NiCu4Al2 [R3m], +2.25% biaxial strain in the (0001) plane, other dimensions held / GGA-PBE / mean nearest-neighbour (NN) spacing: 2.562 Å / shortest Ni–neighbor distance in the first coordination shell: 2.472 Å / distance from Ni to its farthest first-shell neighbor: 2.743 Å
WMoS2Te2, 2D sheet, biaxially strained in plane by +1.2% / r²SCAN / mean nearest-neighbour (NN) spacing: 2.513 Å / geometric thickness (center to center of the outermost atoms): 3.629 Å / shortest W–neighbor distance in the first coordination shell: 2.393 Å / distance from W to its farthest first-shell neighbor: 2.393 Å
TaW [Cmmm], +2.4% biaxial strain parallel to (001), zero out-of-plane strain / GGA-PBEsol / mean nearest-neighbour (NN) spacing: 2.790 Å / shortest Ta–neighbor distance in the first coordination shell: 2.790 Å / distance from Ta to its farthest first-shell neighbor: 2.855 Å
Ta2W2Se5Te3 [P3m1], +4.5% biaxial strain in the (0001) plane, other dimensions held / rev-vdW-DF2 / mean nearest-neighbour (NN) spacing: 2.663 Å / shortest Se–neighbor distance in the first coordination shell: 2.607 Å / distance from Se to its farthest first-shell neighbor: 2.652 Å
YScO3 [P3m1], lattice fixed to that of InScO3 / GGA-PBEsol / mean nearest-neighbour (NN) spacing: 2.126 Å / average nearest-neighbor distance at the 6-coordinate Y site: 2.254 Å
Rb2PbGeO4 [C2], lattice fixed to that of Cs2PbGeO4 / r²SCAN / mean nearest-neighbour (NN) spacing: 2.156 Å / average nearest-neighbor distance at the 4-coordinate Rb site: 3.050 Å
FeMnNi2 [P3m1], on the lattice of FePtNi2 / GGA-PBE / mean nearest-neighbour (NN) spacing: 2.555 Å / average nearest-neighbor distance at the 12-coordinate Mn site: 2.633 Å
AlSb [F-43m], lattice fixed to that of GaSb / GGA-PBE / mean nearest-neighbour (NN) spacing: 2.692 Å / average nearest-neighbor distance at the 4-coordinate Al site: 2.692 Å
Ag4CuAuIn2 [Pmm2], lattice fixed to that of Ag4CuNiIn2 / GGA-PBE / mean nearest-neighbour (NN) spacing: 2.809 Å / average nearest-neighbor distance at the 12-coordinate Au site: 2.909 Å
TaNiH [Cm], lattice fixed to that of TaVH / GGA-PBEsol / mean nearest-neighbour (NN) spacing: 1.858 Å / average nearest-neighbor distance at the 3-coordinate Ni site: 1.707 Å
Ru2Rh [Cmcm], -3% biaxial strain parallel to (100), zero out-of-plane strain / r²SCAN / mean nearest-neighbour (NN) spacing: 2.581 Å / shortest Rh–neighbor distance in the first coordination shell: 2.586 Å / distance from Rh to its farthest first-shell neighbor: 2.700 Å
PtNi3Si4 [Pmc21], +3% biaxial strain in the (001) plane, other dimensions held / GGA-PBE / mean nearest-neighbour (NN) spacing: 2.355 Å / shortest Pt–neighbor distance in the first coordination shell: 2.412 Å / distance from Pt to its farthest first-shell neighbor: 2.908 Å
Si2CGe [I-42d], +1.5% biaxial strain parallel to (100), zero out-of-plane strain / GGA-PBEsol / mean nearest-neighbour (NN) spacing: 2.068 Å / shortest Ge–neighbor distance in the first coordination shell: 2.384 Å / distance from Ge to its farthest first-shell neighbor: 2.387 Å
NiAs-type CrSe, +3.6% shear deformation between [1-100] and [0001] / GGA-PBE (remark: not the ground state) / mean nearest-neighbour (NN) spacing: 2.622 Å / shortest Se–neighbor distance in the first coordination shell: 2.618 Å / distance from Se to its farthest first-shell neighbor: 2.708 Å
WMo2ReSe8, 2D sheet, lattice fixed to that of WMo2ReS8 / GGA-PBE / mean nearest-neighbour (NN) spacing: 2.518 Å / geometric thickness (center to center of the outermost atoms): 3.547 Å / average nearest-neighbor distance at the 3-coordinate Se site: 2.529 Å
MgZnAl4O8 [F-43m], +3.6% biaxial strain parallel to (001), zero out-of-plane strain / GGA-PBE / mean nearest-neighbour (NN) spacing: 1.959 Å / shortest O–neighbor distance in the first coordination shell: 1.945 Å / distance from O to its farthest first-shell neighbor: 2.030 Å
monoclinic WO2 [P21/c], lattice fixed to that of HfO2 / GGA-PBEsol / mean nearest-neighbour (NN) spacing: 2.075 Å / average nearest-neighbor distance at the 7-coordinate W site: 2.134 Å
RbNbO3 [P4mm], on the lattice of KNbO3 / GGA-PBE / mean nearest-neighbour (NN) spacing: 2.103 Å / average nearest-neighbor distance at the 12-coordinate Rb site: 2.877 Å
ordered Cd0.5Zn0.5O [P3m1], lattice fixed to that of MgZnO2 / LDA / mean nearest-neighbour (NN) spacing: 1.905 Å / average nearest-neighbor distance at the 4-coordinate Cd site: 2.049 Å
BaSnZr2O6 [P4/mmm], lattice fixed to that of PbSnZr2O6 / GGA-PBEsol / mean nearest-neighbour (NN) spacing: 2.233 Å / average nearest-neighbor distance at the 12-coordinate Ba site: 2.934 Å
BiPO4 [P21/c], on the lattice of BiAsO4 / GGA-PBEsol / mean nearest-neighbour (NN) spacing: 1.696 Å / average nearest-neighbor distance at the 4-coordinate P site: 1.573 Å
CsCNS [Pnma], +1% biaxial strain in the (001) plane, other dimensions held / GGA-PBEsol / mean nearest-neighbour (NN) spacing: 1.788 Å / shortest Cs–neighbor distance in the first coordination shell: 3.137 Å / distance from Cs to its farthest first-shell neighbor: 3.378 Å
La3NbO7 [Cmcm], -3.6% biaxial strain parallel to (001), zero out-of-plane strain / r²SCAN / mean nearest-neighbour (NN) spacing: 2.116 Å / shortest Nb–neighbor distance in the first coordination shell: 1.960 Å / distance from Nb to its farthest first-shell neighbor: 2.009 Å
GeWO5 [Pmc21], lattice fixed to that of SnWO5 / GGA-PBEsol / mean nearest-neighbour (NN) spacing: 1.873 Å / average nearest-neighbor distance at the 6-coordinate Ge site: 2.036 Å
SnC2O6 [C2], +2.25% shear deformation between [001] and [010] / GGA-PBEsol / mean nearest-neighbour (NN) spacing: 1.446 Å / shortest O–neighbor distance in the first coordination shell: 1.361 Å / distance from O to its farthest first-shell neighbor: 1.436 Å
In2NAs [P3m1], -1.5% biaxial strain in the (10-10) plane, other dimensions held / GGA-PBEsol / mean nearest-neighbour (NN) spacing: 2.269 Å / shortest As–neighbor distance in the first coordination shell: 2.518 Å / distance from As to its farthest first-shell neighbor: 2.613 Å
Au2Pb [Fd-3m], -1.6% biaxial strain in the (001) plane / r²SCAN / mean nearest-neighbour (NN) spacing: 2.964 Å / shortest Pb–neighbor distance in the first coordination shell: 3.294 Å / distance from Pb to its farthest first-shell neighbor: 3.471 Å
NaNO3 [R32], +6.75% shear strain between [1-100] and [0001] / GGA-PBE / mean nearest-neighbour (NN) spacing: 1.496 Å / shortest O–neighbor distance in the first coordination shell: 1.268 Å / distance from O to its farthest first-shell neighbor: 1.268 Å
Sn2Ge5Si [Pm], +4.5% uniaxial strain along [100], other dimensions held / GGA-PBEsol / mean nearest-neighbour (NN) spacing: 2.526 Å / shortest Ge–neighbor distance in the first coordination shell: 2.474 Å / distance from Ge to its farthest first-shell neighbor: 2.681 Å
CdI2-type MgI2, +3.38% shear deformation between [1-100] and [11-20] / PBE+D3(BJ) / mean nearest-neighbour (NN) spacing: 2.887 Å / shortest I–neighbor distance in the first coordination shell: 2.887 Å / distance from I to its farthest first-shell neighbor: 2.936 Å
AlFeP2S6, 2D sheet, uniaxial Δa/a0 = -2.4%, with a the shortest lattice vector / GGA-PBEsol / mean nearest-neighbour (NN) spacing: 2.130 Å / geometric thickness (center to center of the outermost atoms): 3.044 Å / shortest Fe–neighbor distance in the first coordination shell: 2.430 Å / distance from Fe to its farthest first-shell neighbor: 2.461 Å / in-plane lateral strain: 0.775 %
Li3PS2Se2 [Fmm2], uniaxial ε_[001] = -4.5%, ε⊥ = 0 / GGA-PBE / mean nearest-neighbour (NN) spacing: 2.267 Å / shortest P–neighbor distance in the first coordination shell: 2.067 Å / distance from P to its farthest first-shell neighbor: 2.224 Å